## gaseous MoCp2(NH2)2, name: diamidobis(cyclopentadienyl)molybdenum
ωB97M-V//ωB97X-D3(BJ) results
remark: not checked against measurements; a ground state's spin is unsure
adiabatic electron affinity: 0.52 eV

## gaseous Rh(EtCp)2, name: bis(ethylcyclopentadienyl)rhodium
B2GP-PLYP-D3(BJ)//ωB97X-D3(BJ) results
remark: not checked against measurements; a ground state's spin is unsure
adiabatic electron affinity: -0.01 eV
anion vertical detachment energy: 0.77 eV